DFT results

r²SCAN gives polonium dioxide (space group Fm-3m) a density of 9.85 g/cm³ and a cohesive energy of 3.60 eV/atom. In the lab, it shows a density of 8.9 g/cm³ (cubic, 298 K).
r²SCAN+rVV10 predicts that B1 zirconium nitride has a density of 7.29 g/cm³, a cohesive energy of 7.41 eV/atom and a states at Fermi level of 0.32 per eV per atom. Experimentally, it has a density of 7.349 g/cm³ (NaCl type, X-ray density) and a cohesive energy of 335 kcal/mol.